Calculated properties

Y5Ag2In (space group I4/mcm, tetragonal)
functional: DFT-r2SCAN
cell volume per atom: 27.3 A^3/atom

Pr3Au3Bi4 (space group I-43d, cubic)
functional: r2SCAN+rVV10
cell volume per atom: 27.0 A^3/atom

ScPtIn4 (space group Cmcm, orthorhombic)
functional: DFT-r2SCAN
cell volume per atom: 22.3 A^3/atom

ScAu5 (space group P-62m, hexagonal)
functional: DFT-r2SCAN
cell volume per atom: 17.9 A^3/atom